Simulation summary

compound; symmetry; system; method; remark; result; experiment
ordered Ba₀.₅Sr₀.₅Pb₂Te₃; C2/m; ε_[010] = -2.4%, uniaxial; r²SCAN; without LO-TO splitting; top optical phonon 142 cm-1; -
Bi₂V₂ZrSc; I4mm; -; PET-OMAD-S (machine-learned potential); -; energy of formation -0.16 eV/atom; -
KCO₂H; Cmcm; -; PBEsol; -; "lattice constant a 5.842 Å; lattice constant b 6.786 Å; lattice constant c 6.926 Å; density 2.035 g/cm³; mean distance to the nearest neighbour 1.514 Å"; -
ordered Ga₀.₅Al₀.₅N; P3m1; -; PBEsol; -; bulk modulus 196 GPa; -
CrB (chromium monoboride); Cmcm; under +2.25% shear between [001] and [010]; PBEsol; -; calculated band gap 0.00 eV; unstrained CrB (orthorhombic, Bf type, Cmcm): band gap = 0 eV (metallic, no gap)
Ni₂LuSi₂; I4/mmm; ε_[100] = -1%, uniaxial; HSE03+SOC; -; volume 14.3 Å³/atom; -
Al₄AuRhY₂; Amm2; -; r²SCAN; -; energy of formation -0.83 eV/atom; -
Sn₂ZrS₃Se₃; P3m1; ε_[11-20] = -0.75%, uniaxial; r2SCAN+D3(BJ)-ATM; -; calculated smallest direct gap 1.524 eV; -
NaGeP; R3m; -; LDA; -; mean electron mass 0.27 m_e; -
ordered BeSn₀.₅Ge₀.₅As₂; I-4; (001) in-plane biaxial strain of +2%; HSE06; without LO-TO splitting; top optical phonon 532 cm-1; -
Al₂O₃ (alumina); R-3; -; G0W0+BSE; -; refractive index at 589 nm with excitons 1.742; Al2O3 (phase not stated): refractive index = 1.75 (293 K)
MoOBr₂I₂; C2/m; -; rVV10; without LO-TO splitting; top optical phonon 437 cm-1; -
PbCdAg₂Te₄; I-42m; -; r²SCAN; -; volume 34.8 Å³/atom; -
ordered Sn₀.₅Si₀.₅O₂; Cmmm; at p = 5 GPa; rigid-ion Morse (force field); -; volume 9.9 Å³/atom; -
Hg₅MgS₅Se; Cm; -; HSE06; -; calculated band gap 0.74 eV; -
WTiBaO₆; P312; -; PBEsol; -; "lowest optical phonon at the zone centre (negative if imaginary) -101.1 cm⁻¹; mean electronic relative permittivity 4.545; long-wavelength refractive index (mean over directions) 2.132; birefringence (extraordinary less ordinary index) -0.356"; -
AlSc₂N₃; Pmmm; -; r²SCAN; -; volume 10.5 Å³/atom; -
ordered Al₀.₅In₀.₂₅Ga₀.₂₅Te₀.₅Se₀.₂₅S₀.₂₅; Cm; -; HSE06+D3(BJ); doubtful; mean electron mass 0.39 m_e; -
IrSbSe; P2₁3; in the IrSbS lattice; HSE06; -; calculated smallest direct gap 2.156 eV; -
AlNbO₄ (aluminum niobate); P2₁2₁2; -; PBEsol; -; energy of formation -2.82 eV/atom; -
SiGe; P-6m2; -; r²SCAN; -; energy of formation 0.03 eV/atom; -
AlIn₂BAs₄; Amm2; -; PET-OMAD-S (machine-learned potential); -; lowest optical phonon at the zone centre (negative if imaginary) 42.14 cm⁻¹; -
NbRhGe; F-43m; +1% uniaxial strain along [110]; PBEsol; doubtful; static permittivity 31.3; -
monoclinic copper germanium sulfide; Cc; (010) in-plane biaxial strain of +0.5%; PET-OMat-S (machine-learned potential); -; lowest optical phonon at the zone centre (negative if imaginary) 59.29 cm⁻¹; -
Na2LiAg3C6; R32; -; PBEsol; -; volume 19.6 Å³/atom; -
NaAg2AlF6; R-3; -; PBEsol; doubtful; hole mass (harmonic mean over directions) 5.431 m_e; -
Ga₂Ni₂YMg; P-3m1; -; PBEsol; -; volume 16.2 Å³/atom; -
Pb3SSe2; P-3m1; -; PBEsol; without LO-TO splitting; top optical phonon 200 cm-1; -
NiCo₃Fe₂; C2/m; -; PET-OMat-S (machine-learned potential); without LO-TO splitting; top optical phonon 274 cm-1; -
KCsS; F-43m; -; PBEsol+D3; -; mean electron mass 0.34 m_e; -
Sc2TeSe; P-6m2; +3% uniaxial strain along [0001]; PBEsol; -; phonon-limited resistivity at 300 K 46.8 μΩ cm; -
Co₂FeVTa₂; C2/m; -; PBEsol+DMFT; -; calculated band gap 0.00 eV; -